Computed values

We ran DFT-r2SCAN on Nb3Mn2Fe [P4/mmm] and found that its ΔH_f is 0.03 eV/atom. When Sc2SbTe [P4/mmm, #123] is calculated with OFR2, the ΔH_f is -1.17 eV/atom. When RuNi2Zn3 [P4/mmm] is calculated with DFT-r2SCAN, the ΔH_f is -0.12 eV/atom. We ran PET-OMAD-S (machine-learned potential) on beta-Ga2Se3 and found that its ΔH_f is -0.56 eV/atom. In experiments on Ga2Se3 (phase not stated), the formation enthalpy is -405.85 kJ/mol (298 K). When BaAlSb2O8 [P-3m1, #164] is calculated with DFT-r2SCAN, the ΔH_f is -1.82 eV/atom. When TaAl [P2_1/m, #11] is calculated with r2SCAN+rVV10+SOC, the ΔH_f is -0.27 eV/atom. In the lab, TaAl (phase not stated) shows a formation enthalpy of -19.2 kcal/mol (298 K). When HfNb2Mn3 [P4/mmm, #123] is calculated with DFT (LDA), the ΔH_f is -0.16 eV/atom. When Ni4W [I4/m, #87] is calculated with DFT-PBEsol, the ΔH_f is -0.13 eV/atom.